Calculated properties

ωB97X-D3(BJ) predicts that gaseous WMe6⁺ (doublet, rearranged, cation of: hexamethyltungsten) has a zero-point vibrational energy (ZPVE) of 5.894 eV. ωB97X-D3(BJ) predicts that gaseous Mo(PMe3)⁺ (sextet, cation of: (trimethylphosphine)molybdenum) has a zero-point vibrational energy (ZPVE) of 3.140 eV. ωB97X-D3(BJ) predicts that gaseous MoH(CO)4⁺ (singlet, cation of: tetracarbonylhydridomolybdenum) has a zero-point vibrational energy (ZPVE) of 1.124 eV. ωB97X-D3(BJ) predicts that gaseous ZrMeF2 (name: difluoro(methyl)zirconium) has a zero-point vibrational energy (ZPVE) of 1.015 eV, a lowest harmonic frequency of 65 1/cm and a highest normal-mode frequency (harmonic) of 3128 1/cm. ωB97X-D3(BJ) gives gaseous TaF5(NHMe2)⁺ (doublet, in loosely held pieces, cation of: (dimethylamine)pentafluorotantalum) a zero-point vibrational energy (ZPVE) of 2.799 eV. ωB97X-D3(BJ) predicts that gaseous SbCl2(NHMe) (name: dichloro(methylamido)antimony) has a zero-point vibrational energy (ZPVE) of 1.549 eV. ωB97X-D3(BJ) gives gaseous InMeI (name: iodo(methyl)indium) a zero-point vibrational energy (ZPVE) of 0.969 eV, a lowest harmonic frequency of 70 1/cm and a highest normal-mode frequency (harmonic) of 3194 1/cm. ωB97X-D3(BJ) gives gaseous SiH(NHMe) (name: hydrido(methylamido)silicon) a zero-point vibrational energy (ZPVE) of 1.708 eV, a lowest harmonic frequency of 195 1/cm and a highest normal-mode frequency (harmonic) of 3623 1/cm.